DFT results

According to MACE-MPA-0 (machine-learned potential), neutral antisite Ti on the Hf sublattice in a sheet of HfS6SnTi (36-atom cell, from the pure elements) (remark: doubtful) has a defect formation energy of 1.1 eV.

At the DFT-HSE06 level, the (10-10) surface of WRh5 (P-62m) (16.3 Å film) shows a vacuum work function of 4.3 eV.

According to DFT-HSE06, a (001) film of Au2SnBi (about 8 Å thick ({10-10} on the underlying hexagonal axes)) has a density of states N(E) averaged over approximately E$_{F}$ ± 0.2 eV of 0.306 states/eV per atom.

According to HSE06+D3(BJ), a neutral Se vacancy (site 1 of 3) in Ga4Se3S (P-6m2) (48-atom cell) has a calculated width of the largest electronic gap close to E$_{F}$ of 1.028 eV and a calculated ε(lowest unoccupied) − ε(highest occupied) of 1.028 eV.

At the DFT-HSE06 level, IrSbAs (P21/c) shows a calculated minimum direct band gap of 1.339 eV.

According to OFR2, GaF$_{3}$ (Cmcm, orthorhombic) has a calculated width of the largest electronic gap close to E$_{F}$ of 5.081 eV and a calculated ε(lowest unoccupied) − ε(highest occupied) of 5.081 eV. Measurements on GaF3 (rhombohedral, R-3c) find a band gap of 9.6 eV.

According to DFT-r2SCAN, Ta$_{3}$WRu$_{2}$ (P4/mmm, tetragonal) has a density of states N(E) averaged over approximately E$_{F}$ ± 0.2 eV of 0.673 states/eV per atom.

At the DFT-r2SCAN level, a Sn$_{\mathrm{Si}}$ center in HfWSi (Pnma, orthorhombic) (1 in every 8 substituted) shows a unit-cell parameter a of 6.959 Å, a b lattice parameter of 3.529 Å, a c-axis lattice parameter of 8.227 Å, an average distance from the dopant site to its 9 nearest neighbors of 2.791 Å and an atomic volume change ΔΩ/Ω$_{0}$ of 2.421 %.